Calculated properties

Formula & Space group & Method & Formation energy [eV/atom] \\
\hline
Mg6PdIn3 intermetallic & P4/mmm & r2SCAN+rVV10 & -0.2 \\
thorium osmium germanide Th2OsGe & P21/m & r2SCAN+rVV10 & -0.6 \\